## Na2TaVSe4 (P-6m2), iodine substitutional on selenium (3-fold site), site fraction 1/16
LAK results
remark: doubtful
net spin moment of the cell: 7.037 μB